Calculated properties

Crystal, Symmetry, System, Method, Remark, Result
B1 MgO, -, "Sn on the Mg site, [defect] = 1×10²⁰ cm⁻³, q = +2, ignoring scattering from mobile carriers", PBEsol (partly with r2SCAN force constants) + T-matrix and Boltzmann transport, the same calculation in r2SCAN missed its lab check on dopants that give free carriers; the defect's scattering is probably a little low, "lattice thermal conductivity (T = 300 K, boundary mean free path Λ_b = 20 nm) 16.1 W/mK; lattice thermal conductivity (T = 300 K, boundary mean free path Λ_b = 100 nm) 24.0 W/mK; lattice thermal conductivity (T = 300 K, boundary mean free path Λ_b = 1000 nm) 31.0 W/mK"
3C-SiC, #216, "Ba on the Si site, +2 charge state with 4 unpaired e⁻, excluding scattering by free carriers", r2SCAN + T-matrix and Boltzmann transport, this method missed its lab check on dopants that give free carriers; the defect's scattering is probably a little low; leaves out scattering by the defect's spin or reorientation; may not be converged in the phonon mesh, lattice thermal conductivity at 300 K for a defect concentration of 1 × 10¹⁷ cm⁻³ 501 W/mK; lattice component of the thermal conductivity at 300 K with 1 × 10¹⁸ defects per cm³ 479 W/mK; phonon thermal conductivity at 300 K and a defect density of 1 × 10¹⁹ cm⁻³ 379 W/mK; phonon thermal conductivity at 300 K and a defect density of 1 × 10²⁰ cm⁻³ 172 W/mK
wurtzite BeO, P63mc, "interstitial F, charge -1, no free-carrier scattering, averaged over directions", PBEsol (partly with r2SCAN force constants) + T-matrix and Boltzmann transport, the same calculation in r2SCAN missed its lab check on dopants that give free carriers; the defect's scattering is probably a little low, lattice thermal conductivity at 300 K for a defect concentration of 1 × 10¹⁷ cm⁻³ 370 W/mK; lattice component of the thermal conductivity at 300 K with 1 × 10¹⁸ defects per cm³ 363 W/mK; phonon thermal conductivity at 300 K and a defect density of 1 × 10¹⁹ cm⁻³ 306 W/mK; phonon thermal conductivity at 300 K and a defect density of 1 × 10²⁰ cm⁻³ 150 W/mK; κ_lat(300 K) at a defect concentration of 1×10²¹ cm⁻³ 50.1 W/mK
zinc-blende Ge0.5Si0.5, #216, "Sb on the Ge site, ordered model, q = +1, without phonon-carrier scattering", PBEsol (partly with r2SCAN force constants) + T-matrix and Boltzmann transport, "the same calculation in r2SCAN missed its lab check on dopants that give free carriers; the real, disordered material conducts heat much less well", lattice thermal conductivity at 300 K for a defect concentration of 1 × 10¹⁷ cm⁻³ 109 W/mK; lattice component of the thermal conductivity at 300 K with 1 × 10¹⁸ defects per cm³ 108 W/mK; phonon thermal conductivity at 300 K and a defect density of 1 × 10¹⁹ cm⁻³ 99.9 W/mK; phonon thermal conductivity at 300 K and a defect density of 1 × 10²⁰ cm⁻³ 67.9 W/mK; κ_lat(300 K) at a defect concentration of 1×10²¹ cm⁻³ 30.2 W/mK
diamond cubic Si, #227, "substitutional Y impurity, q = +1, Y relaxed off-site, no electron–phonon scattering", r2SCAN + T-matrix and Boltzmann transport, "this method missed its lab check on dopants that give free carriers; rough, as its electronic state depends on the k-points; sensitive to a small gap between the defect's levels", lattice thermal conductivity at 300 K for a defect concentration of 1 × 10¹⁷ cm⁻³ 163 W/mK; lattice component of the thermal conductivity at 300 K with 1 × 10¹⁸ defects per cm³ 153 W/mK; phonon thermal conductivity at 300 K and a defect density of 1 × 10¹⁹ cm⁻³ 116 W/mK; phonon thermal conductivity at 300 K and a defect density of 1 × 10²⁰ cm⁻³ 53.8 W/mK
Ga1 In1 O4 Zn1, #160, "Ge on the In site, ordered host, defect charge +1, defect density 1E20/cm³, carrier scattering of phonons omitted, direction-averaged", r2SCAN + T-matrix and Boltzmann transport, "this method missed its lab check on dopants that give free carriers; the defect's scattering is probably a little low; the real, disordered material conducts heat much less well", LTC at 300 K with the defect modelled solely by changes in interatomic force constants 23.4 W/mK
w-AlN, -, "Pt on the Al site, neutral defect with 3 unpaired electrons, concentration 1 × 10²⁰ cm⁻³, directionally averaged", HSE06 (partly with r2SCAN force constants) + T-matrix and Boltzmann transport, the same calculation in r2SCAN missed its lab check; leaves out scattering by the defect's spin or reorientation, phonon thermal conductivity at 300 K with the defect's mass mismatch but unchanged force constants 119 W/mK; LTC at 300 K with the defect modelled solely by changes in interatomic force constants 190 W/mK
cubic BAs, -, "Mo on the B site, [defect] = 1×10²⁰ cm⁻³, q = -1, ignoring scattering from mobile carriers", PBEsol (partly with r2SCAN force constants) + T-matrix and Boltzmann transport, "the same calculation in r2SCAN missed its lab check on dopants that give free carriers; from a small supercell, whose images affect the defect strongly", "lattice thermal conductivity (T = 300 K, boundary mean free path Λ_b = 20 nm) 17.0 W/mK; lattice thermal conductivity (T = 300 K, boundary mean free path Λ_b = 100 nm) 41.4 W/mK; lattice thermal conductivity (T = 300 K, boundary mean free path Λ_b = 1000 nm) 73.8 W/mK"
ZB GaAs, -, "O on the As site, [defect] = 1×10²⁰ cm⁻³, q = +1, ignoring scattering from mobile carriers", PBEsol (partly with r2SCAN force constants) + T-matrix and Boltzmann transport, the same calculation in r2SCAN missed its lab check on dopants that give free carriers, phonon thermal conductivity at 300 K with the defect's mass mismatch but unchanged force constants 31.6 W/mK
α-Al2O3, #167, "Si on the Al site, defects of charge -1 at 1×10²⁰ cm⁻³, no scattering by free electrons or holes, mean over crystal directions", PBEsol (partly with r2SCAN force constants) + T-matrix and Boltzmann transport, "the same calculation in r2SCAN missed its lab check on dopants that give free carriers; rough, as a distortion around the defect is nearly unstable", phonon thermal conductivity at 300 K with the defect's mass mismatch but unchanged force constants 36.5 W/mK
wurtzite ZnO, -, "Nb on the Zn site, defects of charge +3 at 1×10²⁰ cm⁻³, no scattering by free electrons or holes, mean over crystal directions", HSE06 (partly with r2SCAN force constants) + T-matrix and Boltzmann transport, the same calculation in r2SCAN missed its lab check on dopants that give free carriers; the change in the bonds probably reaches beyond the atoms calculated, phonon thermal conductivity at 300 K with the defect's mass mismatch but unchanged force constants 51.1 W/mK
β-Si3N4, -, "As on the Si site, q = -1, As relaxed into a vacancy–As_i-like complex, phonon–electron scattering omitted, n_def = 1 × 10^20 cm^-3, directional avg.", r2SCAN + T-matrix and Boltzmann transport, this method missed its lab check on dopants that give free carriers; the defect's scattering is probably a little low; may not be converged in the phonon mesh; this method makes the pure crystal's conductivity far too high, "lattice thermal conductivity (T = 300 K, boundary mean free path Λ_b = 20 nm) 16.7 W/mK; lattice thermal conductivity (T = 300 K, boundary mean free path Λ_b = 100 nm) 30.2 W/mK; lattice thermal conductivity (T = 300 K, boundary mean free path Λ_b = 1000 nm) 50.9 W/mK"
zinc-blende AlP, #216, "H interstitial defect, [defect] = 1×10²⁰ cm⁻³, q = +1, ignoring scattering from mobile carriers", HSE06 (partly with r2SCAN force constants) + T-matrix and Boltzmann transport, "the same calculation in r2SCAN missed its lab check on dopants that give free carriers; the defect's scattering is probably a little low; rough, as an atom is too loosely held to be harmonic", lattice thermal conductivity at 300 K with defect scattering from force-constant changes only (defect mass neglected) 44.6 W/mK
zinc-blende AlAs, F-43m, "Se on As's site, charge +1, no free-carrier scattering, 1e20 defects/cm³", HSE06 (partly with r2SCAN force constants) + T-matrix and Boltzmann transport, the same calculation in r2SCAN missed its lab check on dopants that give free carriers; the defect's scattering is probably a little low; the change in the bonds probably reaches beyond the atoms calculated, LTC at 300 K with the defect modelled solely by changes in interatomic force constants 87.6 W/mK
c-BN, -, "Si interstitial defect, neutral point defects, number density 1·10²⁰ cm⁻³", r2SCAN + T-matrix and Boltzmann transport, this method missed its lab check, lattice thermal conductivity at 300 K with defect scattering from force-constant changes only (defect mass neglected) 257 W/mK
cubic BP, -, "C on the P site, [defect] = 1×10²⁰ cm⁻³, q = -1, ignoring scattering from mobile carriers", HSE06 (partly with r2SCAN force constants) + T-matrix and Boltzmann transport, "the same calculation in r2SCAN missed its lab check on dopants that give free carriers; from a small supercell, whose images affect the defect strongly", phonon thermal conductivity at 300 K with the defect's mass mismatch but unchanged force constants 407 W/mK; LTC at 300 K with the defect modelled solely by changes in interatomic force constants 471 W/mK